Calculated properties

r2SCAN, for the best-conducting or the mean polarisation gives Zr4Hf3Sc8CdN16 (space group No. 160) a first plasmon energy Ep (best-conducting or mean polarisation) of 2.10 eV. r2SCAN, for the best-conducting or the mean polarisation predicts that HgMg4LiSi (space group No. 123) (wavelength: 200, thickness: 10) (remark: above a zero of ε1 at 1.32 eV that is too damped to count) has a first plasmon energy Ep (best-conducting or mean polarisation) of 11.64 eV. r2SCAN+rVV10, for the best-conducting or the mean polarisation gives SnIn22ZnO32 (space group No. 160) (remark: above a zero of ε1 at 1.49 eV that is too damped to count) a first plasmon energy Ep (best-conducting or mean polarisation) of 16.55 eV. r2SCAN, for the best-conducting or the mean polarisation predicts that Cu4SiPS4 (space group No. 82) (remark: above a zero of ε1 at 1.11 eV that is too damped to count) has a first plasmon energy Ep (best-conducting or mean polarisation) of 18.94 eV. r2SCAN, for the best-conducting or the mean polarisation predicts that Bi3Ba4SiO12 (space group No. 148) (wavelength: 555, thickness: 200) has a first plasmon energy Ep (best-conducting or mean polarisation) of 0.91 eV. r2SCAN, for the best-conducting or the mean polarisation predicts that Hf2BaN3 (space group No. 164) (remark: above a zero of ε1 at 1.82 eV that is too damped to count) has a first plasmon energy Ep (best-conducting or mean polarisation) of 12.47 eV. r2SCAN, for the best-conducting or the mean polarisation gives Pr2SnSb4 (space group Immm) (remark: above a zero of ε1 at 1.80 eV that is too damped to count) a first plasmon energy Ep (best-conducting or mean polarisation) of 14.72 eV. r2SCAN, for the best-conducting or the mean polarisation predicts that Sr6MgNiAg4 (space group Amm2) has a first plasmon energy Ep (best-conducting or mean polarisation) of 4.58 eV. r2SCAN, for the best-conducting or the mean polarisation gives Cu16Li6Si7 (space group No. 225) (remark: above a zero of ε1 at 2.19 eV that is too damped to count) a first plasmon energy Ep (best-conducting or mean polarisation) of 15.83 eV. r2SCAN, for the best-conducting or the mean polarisation gives CaSc3O3N (space group Pm-3m) a first plasmon energy Ep (best-conducting or mean polarisation) of 2.64 eV. r2SCAN+rVV10, for the best-conducting or the mean polarisation predicts that Pt3S2 (space group No. 71) (remark: above a zero of ε1 at 1.00 eV that is too damped to count) has a first plasmon energy Ep (best-conducting or mean polarisation) of 20.51 eV. r2SCAN, for the best-conducting or the mean polarisation predicts that W5Ta4La4O27 (space group No. 165) (wavelength: 633, thickness: 10) has a first plasmon energy Ep (best-conducting or mean polarisation) of 2.19 eV. r2SCAN+rVV10, for the best-conducting or the mean polarisation gives Bi8SnSe (space group No. 166) a first plasmon energy Ep (best-conducting or mean polarisation) of 5.48 eV. r2SCAN, for the best-conducting or the mean polarisation gives InCd (space group No. 109) a first plasmon energy Ep (best-conducting or mean polarisation) of 9.20 eV. r2SCAN+rVV10, for the best-conducting or the mean polarisation predicts that GaZnCuAgSe4 (space group No. 82) has a first plasmon energy Ep (best-conducting or mean polarisation) of 1.50 eV. PBEsol, for the best-conducting or the mean polarisation predicts that Al4Pt2Mg (space group No. 166) (wavelength: 800, thickness: 10) has a first plasmon energy Ep (best-conducting or mean polarisation) of 1.79 eV.